DFT results

bare Cu2O(111), surface Cu atom (bonded to 2 H and O, and to Si of the adsorbate; 0.3 Å below the adsorbate-free surface's top heavy atom) beside reacted SiH2(NEt2)2 (split into C8H21N2Si (on Cu and O) and H (on Cu)), coverage 0.81 per nm²
functional: r2SCAN ΔSCF on r2SCAN+rVV10 geometries
remark: its lab check passed, but had no case like this; another termination may be more stable; the surface is metastable, as it has a lower form; includes a rearrangement of the slab; its calibration, in a metal, may not carry over; other products may be lower; less sure for a transition metal in a compound
core-level Cu 2p3/2 binding energy (from the vacuum level of the adsorbate-free surface, calibrated to one measured line): 938.11 eV

uncovered (111) face of copper, surface Cu atom (bonded to 9 Cu, and to Si of the adsorbate; 0.1 Å below the adsorbate-free surface's top heavy atom; one of 2 alike) beside the adsorbed product of the step SiH2* → SiH* + H* (earlier: SiH4 dissociates at its bond to H, then the fragment gives H to the face), coverage 1.14 per nm²
functional: RPBE ΔSCF on r2SCAN+rVV10 geometries
remark: its lab check passed, but had no case like this; the product may have lower forms
core-level Cu 2p3/2 binding energy (from the Fermi level, calibrated to one measured line): 933.10 eV
core-level Cu 2p3/2 binding-energy shift (relative to the substrate's own line): 0.29 eV